Calculations on hexagonal YbCdGe (space group P6̄2m) with DFT-r2SCAN yield a formation energy of -0.6 eV/atom.
Calculations on tetragonal Bi₄Th₃O₈S₄ (space group I4/mmm) with r2SCAN+rVV10 yield a mass density of 8.52 g cm⁻³, a ΔE vs. competing phases of 13 meV/atom and an E_coh of 5.80 eV/atom.
With DFT-r2SCAN, we obtain for CuO (space group P6422) a net magnetic moment μ of 0.0 μ_B/atom.
With r2SCAN+rVV10, we obtain for tetragonal MnFeSe₂ (space group P4₂/nmc) a mass density of 5.04 g cm⁻³, a ΔE vs. competing phases of 95 meV/atom and an E_coh of 4.01 eV/atom.
With DD-RSH-CAM, we obtain for orthorhombic K₂Mg₃SiP₄ (space group C222) a calculated DD-RSH-CAM minimum direct gap minus fundamental gap of 0.51 eV.
With DFT-r2SCAN, we obtain for ZnAl2HfN4 (space group P63mc) a formation energy of -1.4 eV/atom.
Calculations on Zn2MnCr3O8 (space group C2) with DFT-r2SCAN yield a net magnetic moment μ of 0.0 μ_B/atom.
With DFT-PBE, we obtain for cubic ZnF₂ (zinc(II) fluoride) (space group Fd3̄m) a net magnetic moment μ of 0.0 μ_B/atom.